Simulation summary

Formula	Symmetry	Case	Theory	Remark	Result
Cs2ThBrI5	I4mm	Ra substituting for Cs, 1 in 8	DFT-r2SCAN	-	substitutional energy 0.92 eV
AgSbTe	C2/m	-	MS0	doubtful: this method may have relaxed the cell to another structure than the given one	electronic density of states near the Fermi level (within about 0.4 eV) 0.295 states/eV per atom
BaSr2Mn2Si4O14	C2	neutral Mn-site vacancy (10-fold site), 46-atom supercell, referenced to the pure elements	r²SCAN+rVV10	-	formation enthalpy 6.49 eV
Mg4Ag5Bi	P4/mmm	(1 1 0) face, 4.8 Å slab	DFT-HSE06	doubtful: it includes the strain energy of another functional's geometry	surface energy per unit area 0.68 J m-2
Ti2Pd2Ag	-	(100) slab, ~15 Å thick, indexed on the ordered crystal's axes, outermost Pd replaced by Au	DFT-PBEsol	-	work function Φ 4.04 eV
LaNi2GeSb	P4/nmm	-	DFT-PBEsol	-	softest optical mode frequency at q = 0 (negative if unstable) 34.78 cm⁻¹
YScN2	P2/m	C substituting for N (site 2 of 4), 1 in 12	r²SCAN+rVV10	-	substitutional energy 4.13 eV
Y5SbBi4	Immm	neutral interstitial H, 30-atom supercell, referenced to the pure elements	DFT-PBEsol	-	formation enthalpy 0.72 eV
AuAg2In	I4/mmm	-	PET-OMat-S (machine-learned potential)	-	compression modulus 86 GPa
ZnCPN	Fdd2	-	DFT-HSE06	doubtful: the cell and its end members may not have kept one structure	ΔE_mix vs. I-42d ZnCN2 and I-42d ZnCP2 11.05 meV atom⁻¹
SrZnGa2Sn	Imm2	(100) surface, 4.5 Å film	HISS	-	work function Φ 3.89 eV
LaBr3	-	(0001) slab, about 11 Å thick, with chlorine in place of the outermost bromine	TASK	-	theoretical bandgap energy 3.90 eV
ScRhGa5	P4/mmm	Pd substitutional on Rh, 1 of 4 replaced	DFT-r2SCAN	-	electronic density of states near the Fermi level (within about 0.4 eV) 0.278 states/eV per atom
La2YLuO6	P21/c	neutral O-site vacancy (site 3 of 3), 40-atom simulation cell	DFT-HSE06	-	theoretical widest band gap in the vicinity of the Fermi level 3.650 eV; theoretical highest occupied to lowest unoccupied eigenvalue gap 2.052 eV
Pt2BiSbSe2	Pm	-	DFT (LDA)	-	theoretical bandgap energy 0.00 eV
Mg2CdZn2Se5	Imm2	-	DFT-PBEsol	-	aggregate shear-wave velocity VS 2.048 km/s; θD from the mean sound velocity 234.5 K